Simulation summary

PBEsol on r2SCAN geometries predicts that V at an Hf site in a-Hf41Si11N48 (sample mean, one value per site) (remark: not checked against measurements; a learned potential made the glass; some hops differ from the host atom's; sites were chosen for an easy hop of the host's atom) has an Eb(solute–V_Hf), neighbouring pair, positive for attraction of -0.41 eV and a difference in vacancy-mediated diffusion activation energy from Hf self-diffusion, taken as barrier difference less vacancy binding energy of -0.34 eV.